DFT results

Crystal & Symmetry & Theory & Magnetic moment [μB/atom] \\
\hline
Eu$_3$Pd$_8$CuAs$_6$ & C2/m & PBE+U & 0.39 \\